Ga₃AlAs₂Bi₂ (Cm, No. 8) | r2SCAN | lowest optical phonon at the zone centre (negative if imaginary): 37.16 cm⁻¹
CuPt-ordered Ga2PAs (R3m) | PBEsol | lowest optical phonon at the zone centre (negative if imaginary): 65.63 cm⁻¹